First-principles data

- nitratine (sodium nitrate) (space group R-3c): r2SCAN (remark: doubtful) directionally averaged hole effective mass (harmonic mean) 6.798 m0
- NiTiSi (space group F-43m), +1.2% uniaxial strain along [001]: PBEsol directionally averaged hole effective mass (harmonic mean) 1.113 m0, energy relative to the unstrained structure 1.303 meV/atom, uniaxial tensile stress (negative in compression) 2.627 GPa
- MgZnO2 (space group P4/mmm), +1.5% shear strain between [001] and [100]: PBEsol (remark: doubtful) directionally averaged hole effective mass (harmonic mean) 0.741 m0
- TiSiC2 (space group R3m): r2SCAN directionally averaged hole effective mass (harmonic mean) 1.365 m0
- NaNCO (space group R3m): PBE directionally averaged hole effective mass (harmonic mean) 2.628 m0
- LiBGeO4 (space group I-4), +0.8% biaxial strain in the (001) plane: r2SCAN+rVV10 (remark: doubtful) directionally averaged hole effective mass (harmonic mean) 4.111 m0
- ZnCdSnTe3 (space group P3m1): PBEsol directionally averaged hole effective mass (harmonic mean) 0.391 m0
- KCs3F4 (space group Pm-3m): PBE+D3(BJ) (remark: doubtful) directionally averaged hole effective mass (harmonic mean) 1.899 m0
- BaMg2P2 (space group P-3m1): PBEsol directionally averaged hole effective mass (harmonic mean) 0.337 m0
- zinc-blende boron arsenide: WC directionally averaged hole effective mass (harmonic mean) 0.232 m0
- Al2InN3 (space group I-4m2), -3% biaxial strain in the (001) plane: GLLB-SC (remark: doubtful) directionally averaged hole effective mass (harmonic mean) 0.643 m0
- AlInPAs (space group Pmm2), -1.5% biaxial strain in the (001) plane, other dimensions held: RPBE directionally averaged hole effective mass (harmonic mean) 0.185 m0, energy relative to the unstrained structure 5.061 meV/atom, mean in-plane stress σ_∥ (positive = tensile) -2.176 GPa
- Ca4Se3S (space group Pm-3m): PBEsol directionally averaged hole effective mass (harmonic mean) 0.392 m0, G_VRH 36.20 GPa, polycrystalline Young's modulus (Hill) 88.79 GPa, highest phonon frequency at q = 0 for the cell used in the calculation 211.7 cm^-1, alloy formation enthalpy from the Fm-3m parent compounds CaS and CaSe 11.88 meV/atom, Poisson's ratio (Hill) 0.226
- CdH2O2 (space group P-3m1): r2SCAN+D3(BJ) (remark: doubtful) directionally averaged hole effective mass (harmonic mean) 1.151 m0
- AgNO3 (space group R-3c), on the lattice of NaNO3: PBEsol directionally averaged hole effective mass (harmonic mean) 2.183 m0
- ZnO (space group F-43m), +1.2% uniaxial strain along [110]: PBE+D3(BJ) directionally averaged hole effective mass (harmonic mean) 0.342 m0, energy relative to the unstrained structure 0.527 meV/atom, uniaxial tensile stress (negative in compression) 1.258 GPa; vs experiment: unstrained ZnO (wurtzite, P63mc): hole mass = 0.59 m_e (single value)